Simulation summary

| compound | system | method | remark | electronic contribution to the reaction energy [eV] | thermodynamic driving force as ΔG of reaction at 200 °C, each gas at 1 bar [eV] | thermodynamic driving force as ΔG of reaction at 300 °C, each gas at 1 bar [eV] | thermodynamic driving force as ΔG of reaction at 400 °C, each gas at 1 bar [eV] |
|---|---|---|---|---|---|---|---|
| reaction MoH2Cp2(g) + 2 SiH4(g) → MoSi2(s) + 5 C2H2(g) + 5 H2(g) | - | RPBE//rev-vdW-DF2 | this method missed its lab check, putting depositions too far uphill | 8.16 | 2.74 | 1.73 | 0.70 |
| reaction MoH2Cp2(g) + 4 H2(g) → Mo(s) + 5 C2H4(g) | - | r2SCAN+rVV10//rev-vdW-DF2 | this method missed its lab check, putting depositions too far uphill | -0.09 | -0.30 | -0.48 | -0.63 |
| reaction Ir(C2H4)2Cp(g) + 25/2 O3(g) → Ir(s) + 2 C2H4(g) + 5 CO2(g) + 25/2 O2(g) + 5/2 H2O(g) | - | rev-vdW-DF2 | this method missed its lab check, putting depositions too far uphill | -42.89 | -48.68 | -49.93 | -51.14 |
| reaction Ru(CH2CHCHCH2)(PhEt)(g) + 16 O2(g) → Ru(s) + 12 CO2(g) + 8 H2O(g) | PhEt: ethylbenzene | optB88-vdW//rev-vdW-DF2 | this method missed its lab check, putting depositions too far uphill | -66.88 | -68.22 | -68.59 | -68.96 |